Simulation summary

Sc₃CAs(1 0 0) [#63] (7.1 Å thick film) was studied in HSE06 (remark: doubtful: it includes the strain energy of another functional's geometry), where its surface formation energy equals 1.70 J m⁻². Within PBEsol, Ti on the Y site (site 2 of 2) in CaY₂ZrO₆ [#146] (substituted fraction x = 1/8) is found to have a substitution energy of 2.73 eV.